Calculations on Ga₂TaAsO₈ (Cmmm) (-3.6% equibiaxial strain in (010), other strain components zero) with PET-MAD-S 1.6+D3(BJ) (machine-learned potential) yield an energy relative to the unstrained cell of 63.34 meV/atom and a mean in-plane stress, positive in tension of -30.71 GPa.